Simulation summary

Task: estimate the HSE result for a regular Si-Si bond site with nitrogen added near the interface between SiO2 and a (001)-oriented Si substrate (model 3) (1.6 Å from interface 1 on the Si side) (remark: one site in one model; the defect moves or rebonds away from this site; not checked against measurements).
Answer: passivation energy relative to N2 molecules (negative if exothermic) with the Fermi level at Si midgap -1.42 eV and energy change on passivation by NH3, giving off 3/2 H2, with the Fermi level at the centre of the silicon band gap (negative if energy is released) -0.31 eV

Q: What does r²SCAN give for missing O atom with N added, near the boundary of amorphous SiO2 on amorphous InGaZnO4 (depth in a-InGaZnO4 = 6.3 Å, relative to interface 2) (remark: one site in one model; an unsure charge correction; a lower structure may be missing; includes a wider rearrangement of the stack; its depth differs with its charge; not checked against measurements)?
A: The E_reaction (passivation, N2 reservoir) at E_F = E_midgap of amorphous InGaZnO4, negative for exothermic is 1.93 eV and the passivation reaction energy with NH3 as source and 3/2 H2 as by-product, E_F at mid-gap of amorphous InGaZnO4 (negative if exothermic) is 2.92 eV.